An O atom (neighbours Ga at 1.90 Å (which has 4 O), Zn at 1.92 Å (4 O), Zn at 1.96 Å (4 O), In at 2.62 Å (5 O); 2.5 Å from the defect) at interstitial H (charge -1; as H on metal; nearest metals Zn at 1.7 Å, Ga at 1.7 Å, Zn at 2.7 Å, Ga at 3.2 Å and Ga at 3.2 Å) in amorphous InGaZnO4 was studied in LAK on r²SCAN geometries (remark: such values missed their lab check; a learned potential made the glass; usually not the lowest form at this charge; the sign means little, as η is near 1), where its quadrupole coupling C_Q of ¹⁷O equals 2.54 MHz and its field-gradient asymmetry η equals 0.96.